Simulation summary

| formula | system | method | remark | isotropic hyperfine constant A_iso of ¹H [MHz] | smallest-magnitude principal value of the ¹H hyperfine tensor [MHz] | ¹H hyperfine coupling tensor principal component (intermediate in magnitude) [MHz] | ¹H HFCC (largest-magnitude principal component) [MHz] |
|---|---|---|---|---|---|---|---|
| amorphous InGaZnO4 | H atom (neighbours Zn at 1.69 Å (which has 4 O), Ga at 2.18 Å (4 O); nearest O at 2.23 and 2.27 Å) at interstitial H (charge 0; as H on metal; nearest metals Zn at 1.7 Å, Ga at 2.2 Å, Zn at 2.8 Å, Ga at 2.8 Å and Ga at 3.0 Å) | LAK on r²SCAN geometries | a learned potential made the glass; this form is never the stable one in HSE06 | 815 | 813 | 815 | 818 |